First-principles data

F-43m SiGe host with vanadium incorporated at 1.56% of the germanium lattice positions (3.7×10²⁰ cm⁻³), ordered alloy, periodic array of neutral dopants, at the undoped r2SCAN lattice, no spin-orbit coupling by DFT-r2SCAN (remark: not checked against measurements) -> root-mean-square matrix element for hole scattering by dopants, multiplied by the cell volume, at wavevector transfer 0.49 Å⁻¹ and 0.26 eV from the band edge 45 eV Å³
Be-substituted GaSb (F-43m, Ga-site dopant fraction 6.25%, dopant concentration 1.1×10²¹ cm⁻³), periodic array of neutral dopants, at the undoped r2SCAN+rVV10 lattice, no spin-orbit coupling by LAK on r2SCAN geometries (remark: not checked against measurements) -> root-mean-square matrix element for hole scattering by dopants, multiplied by the cell volume, at wavevector transfer 0.73 Å⁻¹ and 0.32 eV from the band edge 17 eV Å³
F-43m GaSb host with cadmium incorporated at 1.56% of the gallium lattice positions (2.7×10²⁰ cm⁻³), periodic array of neutral dopants, at the undoped r2SCAN+rVV10 lattice, no spin-orbit coupling by TASK on r2SCAN geometries (remark: not checked against measurements) -> root-mean-square matrix element for hole scattering by dopants, multiplied by the cell volume, at wavevector transfer 0.45 Å⁻¹ and 0.22 eV from the band edge 70 eV Å³
InAs (F-43m) with Hg on 3.12% of the In sites (5.6×10²⁰ cm⁻³), periodic array of neutral dopants, at the undoped r2SCAN+rVV10 lattice, no spin-orbit coupling by TASK on r2SCAN geometries (remark: not checked against measurements) -> root-mean-square matrix element for hole scattering by dopants, multiplied by the cell volume, at wavevector transfer 0.52 Å⁻¹ and 0.24 eV from the band edge 85 eV Å³
F-43m AlP host with zinc incorporated at 3.12% of the aluminum lattice positions (7.6×10²⁰ cm⁻³), periodic array of neutral dopants, at the undoped r2SCAN lattice, no spin-orbit coupling by DFT-r2SCAN (remark: not checked against measurements) -> root-mean-square matrix element for hole scattering by dopants, multiplied by the cell volume, at wavevector transfer 0.57 Å⁻¹ and 0.15 eV from the band edge 64 eV Å³